{"compound": "C40 tantalum digermanide (0001)", "system": "11.4 Å thick layer", "method": "rSCAN", "calculated band gap [eV]": 0.0, "experiment": "bulk TaGe2 (C40, P6222): band gap 0 eV (a metal, no gap)"}
{"compound": "GeSe (germanium selenide)", "system": "nanosheet", "method": "vdW-DF-cx", "IP [eV]": 4.7}
{"compound": "InGaO3", "space_group": "R-3", "method": "PBE", "length of lattice vector a [Å]": 5.293, "lattice constant c [Å]": 14.27}
{"compound": "SnPbC2Si12", "space_group": "R3m", "method": "PBE", "V/N [Å^3/atom]": 19}